r2SCAN+rVV10 run on tetragonal EuZn2Sn2 in P4/nmm, (100) surface plane finished: surface energy = 0.82 J m-2
HSE06 run on monoclinic Be2PH in Pm finished: calculated minimum direct band gap = 3.08 eV, density ρ = 1.89 g cm⁻³, E_hull (compound itself excluded from the hull) = 11 meV per atom